First-principles data

Q: What does HSE06 give for the (Al_Ga–Li_Ga) defect complex in β-gallium oxide (charge +1, spin 3/2, on the Ga site with 4 O at a mean 1.84 Å and the Ga site with 6 O at a mean 2.00 Å, about C1 symmetry, nucleus: O with 3 Ga at 1.85 to 2.00 Å, 4.98 Å from the atom with the most spin) (remark: the ground state is unsure)?
A: The isotropic ¹⁷O hyperfine constant A_iso is -12.2 MHz, the electron–nuclear dipolar coupling constant T for ¹⁷O (A∥ = A_iso + 2T) is -8.27 MHz, the ¹⁷O CQ is 3.17 MHz, the EFG asymmetry (Vxx − Vyy)/Vzz is 0.11, the net spin within the atom's Voronoi cell is 0.140 electrons and the s contribution to the site's PAW-sphere spin magnetisation is 0.005 electrons.

Q: What does DD-PBE0 on HSE06 geometries give for the (Ta_Zr–H_i) defect complex in baddeleyite (zirconia) (charge -1, spin 1/2, about C1 symmetry, nucleus: O with 3 Zr at 2.14 to 2.23 Å and 1 Ta at 2.23 Å, 2.23 Å from the atom with the most spin)?
A: The isotropic ¹⁷O hyperfine constant A_iso is 0.12 MHz, the electron–nuclear dipolar coupling constant T for ¹⁷O (A∥ = A_iso + 2T) is -3.31 MHz, the ¹⁷O CQ is -1.26 MHz and the net spin within the atom's Voronoi cell is 0.033 electrons.

Task: estimate the HSE06 result for N on O's site next to Sc on Hf's site in HfZrO4 in Pc (polar orthorhombic phase, Hf and Zr in alternate (001) planes, charge +1, spin 1/2, on the O site with 2 Hf and 1 Zr at a mean 2.11 Å, about C1 symmetry, nucleus: O with 1 N at 1.39 Å, 1 Hf at 2.20 Å, 1 Sc at 2.27 Å and 1 Zr at 2.44 Å, 1.39 Å from the atom with the most spin).
Answer: isotropic ¹⁷O hyperfine constant A_iso -12.2 MHz, electron–nuclear dipolar coupling constant T for ¹⁷O (A∥ = A_iso + 2T) -23.4 MHz, ¹⁷O CQ -11.2 MHz, EFG asymmetry (Vxx − Vyy)/Vzz 0.48, net spin within the atom's Voronoi cell 0.127 electrons and s contribution to the site's PAW-sphere spin magnetisation 0.002 electrons

Q: What does HSE06 give for the (N_O–S_O) defect complex in monoclinic hafnium oxide (charge 0, spin 1/2, on the O site with 4 Hf at a mean 2.20 Å and the O site with 3 Hf at a mean 2.08 Å, about C1 symmetry, nucleus: O with 4 Hf at 2.14 to 2.30 Å, 5.36 Å from the atom with the most spin) (remark: this charge is never the stable one)?
A: The isotropic ¹⁷O hyperfine constant A_iso is -6.48 MHz, the electron–nuclear dipolar coupling constant T for ¹⁷O (A∥ = A_iso + 2T) is -2.08 MHz, the net spin within the atom's Voronoi cell is 0.016 electrons, the s contribution to the site's PAW-sphere spin magnetisation is 0.001 electrons and the p-orbital spin population in the atom's PAW sphere is 0.010 electrons.

Task: estimate the DD-PBE0 on HSE06 geometries result for the (B_Si–Y_Hf) defect complex in hafnon (hafnium silicate) (charge -1, spin 1/2, about Cs symmetry, nucleus: O with 1 B at 1.49 Å and 2 Hf at 2.21 to 2.45 Å, 2.04 Å from the atom with the most spin).
Answer: isotropic ¹⁷O hyperfine constant A_iso -64.1 MHz, electron–nuclear dipolar coupling constant T for ¹⁷O (A∥ = A_iso + 2T) -77.8 MHz and net spin within the atom's Voronoi cell 0.479 electrons

Q: What does DD-PBE0 on HSE06 geometries give for Al on Y's site next to interstitial O in cubic Y2O3 in Ia-3 (charge +1, spin 1/2, on the Y site with 6 O at a mean 2.28 Å, about C1 symmetry, nucleus: O with 4 Y at 2.23 to 2.33 Å, 2.78 Å from the atom with the most spin) (remark: this charge is never the stable one)?
A: The isotropic ¹⁷O hyperfine constant A_iso is -6.62 MHz, the electron–nuclear dipolar coupling constant T for ¹⁷O (A∥ = A_iso + 2T) is -6.54 MHz, the ¹⁷O CQ is 0.62 MHz and the net spin within the atom's Voronoi cell is 0.035 electrons.

Task: estimate the r²SCAN on HSE06 geometries result for Ca on Al's site next to Hf on Al's site in α-Al2O3 in R-3c (charge +2, spin 1, about C1 symmetry, nucleus: O with 4 Al at 1.87 to 2.20 Å and 1 O at 2.14 Å, with the most spin) (remark: in a test radical the isotropic part was over 25% off the all-electron value).
Answer: isotropic ¹⁷O hyperfine constant A_iso -39.0 MHz and electron–nuclear dipolar coupling constant T for ¹⁷O (A∥ = A_iso + 2T) -39.0 MHz

Q: What does r²SCAN on HSE06 geometries give for the (P_Si–V_Zr) defect complex in zircon (ZrSiO4) (charge 0, spin 1/2, about C1 symmetry, nucleus: O with 1 Si at 1.61 Å and 2 Zr at 2.15 to 2.28 Å, 2.75 Å from the atom with the most spin) (remark: this charge is never the stable one; in a test radical the isotropic part was over 25% off the all-electron value)?
A: The isotropic ¹⁷O hyperfine constant A_iso is -2.70 MHz and the electron–nuclear dipolar coupling constant T for ¹⁷O (A∥ = A_iso + 2T) is -5.60 MHz.

Task: estimate the r²SCAN on HSE06 geometries result for Sc on Mg's site next to Sc on Mg's site in MgO in Fm-3m (charge +1, spin 1/2, about D2h symmetry, nucleus: O with 5 Mg at 2.09 to 2.13 Å and 1 Sc at 2.17 Å, 2.17 Å from the atom with the most spin, mean of 4 alike) (remark: in a test radical the isotropic part was over 25% off the all-electron value).
Answer: isotropic ¹⁷O hyperfine constant A_iso -1.40 MHz and electron–nuclear dipolar coupling constant T for ¹⁷O (A∥ = A_iso + 2T) -1.89 MHz

Q: What does HSE06 give for the (Hf_Si–O_i) defect complex in alpha-quartz silica (charge +2, spin 1, about C1 symmetry, nucleus: O with 1 O at 1.22 Å, part of the defect and with the most spin)?
A: The isotropic ¹⁷O hyperfine constant A_iso is -39.4 MHz, the electron–nuclear dipolar coupling constant T for ¹⁷O (A∥ = A_iso + 2T) is 56.1 MHz, the ¹⁷O CQ is -8.03 MHz, the EFG asymmetry (Vxx − Vyy)/Vzz is 0.40, the net spin within the atom's Voronoi cell is 1.175 electrons and the s contribution to the site's PAW-sphere spin magnetisation is 0.016 electrons.